DFT results

Formula, Space group, Theory, Remark, Result
TmAlO₃, "P6₃/mmc, #194", "a learned potential, on slabs that it relaxed and DFT didn't", -, "⟨γ⟩_Wulff (MLIP-relaxed slabs, not DFT-relaxed) 1.28 J m⁻²; area fraction of the dominant facet family in the Wulff shape (MLIP-relaxed slabs, no DFT relaxation) 62 %; equilibrium morphology flatness from MLFF-optimised slabs without DFT re-optimisation 1; equilibrium crystal shape (ECS) elongation from MLFF-relaxed slabs without DFT relaxation 1.89; sphericity of the equilibrium crystal shape from slabs relaxed with a machine-learning potential rather than DFT 0.88"
MgAgAs-type LuNiSb, -, DFT-HSE06, -, theoretical lowest direct bandgap 1.48 eV
RbAl(SO₄)₂, "P-3m1, #164", DD-r²SCANH with spin-orbit coupling, -, theoretical E_g 10.58 eV
ZnIn₂Ga₂O₇, "P-6m2, #187", DFT-r2SCAN, -, mass per unit volume 6.53 g/cc; cohesive energy E_c 4.57 eV atom⁻¹
"MgZn₃Se₄/Ga₃InAs₄ (cation first, ε = +0.9% in Ga₃InAs₄)", -, DFT-PBEsol, -, magnitude of the barrier-layer strain ε_b 1.92 %
10^18.65 cm⁻³ Be-doped BP from growth at 1100 °C and anion share 1, -, VASP (PBEsol with hybrid band edges), -, log₁₀ of the free-hole density n_h in cm⁻³ 18.37; log10 of the number of compensating elementary charges per cm³ 16.4; log₁₀ of the solute saturation concentration in cm⁻³ 18.29; supersaturation Δμ 0.188 eV
Sr5La7Cu12O36, C2, DFT-r2SCAN, -, theoretical E_g 0.00 eV
"ZrO2: monoclinic ZrO2 with 2 N and 3 H added, in charge state +1, structure ce037c", -, our DFT code (PBEsol), -, total energy change from the initial state -1.53 eV
BaYCuTe3, Cmcm, r²SCAN+rVV10, -, mass per unit volume 6.03 g/cc; E_hull (compound itself excluded from the hull) -34 meV atom⁻¹; cohesive energy E_c 4.52 eV atom⁻¹
Si(O)(O)–O–Si dimer capped with HO on the left and Br on the right (+1% strain), -, "Quantum ESPRESSO (PBE, equivalent core)", -, Si 2p core-level shift of the right atom 1.57 eV
Cl|Si2Ge1|H at +0.5% strain with 8×10¹² holes per cm², -, "Our DFT code (LDA, rigid bands)", -, electric-field-induced band gap shift -71 meV
Li₂TiCl₆(0001) surface, "P-31m, #162", r²SCAN+rVV10, -, surface energy per unit area 0.10 J m⁻²
Au/Cu/Pd(111) at +1.5% strain, -, VASP (RPBE), -, ε_d − E_F -3.73 eV; lowest ΔE for place exchange with the second layer 0.38 eV; overpotential η of oxygen reduction 0.642 V; dissolution potential U_diss 1.66 V
gallium-doped germanium grown at 900 °C with a dopant concentration of 10^20.03 cm⁻³, -, VASP (PBEsol), an upper limit, log10 of the number of compensating elementary charges per cm³ 12
MgGa2Se4, I-4, r²SCAN+rVV10, -, V/N 25.1 A^3/atom
TlAlF₆, "R-3, #148", DFT-r2SCAN, -, electron DOS mass 0.72 mₑ; effective electron mass m_n* in the direction of lowest mass 0.68 mₑ; largest principal value of the conduction-band effective mass tensor 0.78 mₑ; energy separation to the next conduction band at the CBM 5.00 eV; density of states effective mass of holes m_dh 9.58 mₑ; minimum eigenvalue of the hole effective-mass tensor 3.83 mₑ